{"compound": "amorphous HfO2 surface at a coverage of 6.7 OH per nm²", "system": "surface Hf atom (bonded to 6 O, and to C of the adsorbate; 3.2 Å below the adsorbate-free surface's top heavy atom) beside intact adsorbed 1,3-dimethylimidazol-2-ylidene, coverage 0.84 per nm²", "method": "r²SCAN ΔSCF on r²SCAN+rVV10 geometries", "remark": "its lab check passed, but had no case like this; one small patch, and a learned potential made the glass; its calibration, in a metal, may not carry over; less sure for a transition metal in a compound", "hafnium 4f7/2 ionisation energy referred to the adsorbate-free surface's vacuum level after calibration against a single measured line [eV]": 20.66}